First-principles data

formula & space group & theory & result \\
\hline
Au$_{2}$CoGa$_{6}$ & I4/mmm, tetragonal & r²SCAN & modulus of elasticity in shear 28 GPa; E 77 GPa \\
K2CrF6 & Fm-3m & PBE & calculated density 2.73 g cm⁻³; energy relative to competing phases -39 meV atom⁻¹; cohesive energy (E$_{coh}$) 4.17 eV atom⁻¹ \\